First-principles data

* Pt6GaSn (P4/mmm, No. 123), tin-site antimony, 1 in 4: optB88-vdW (remark: doubtful: it includes the strain energy of another functional's geometry) substitution energy E_sub 0.74 eV
* BiSbSeTe2, sheet: DFT-LDA (remark: doubtful) ionization energy 5.62 eV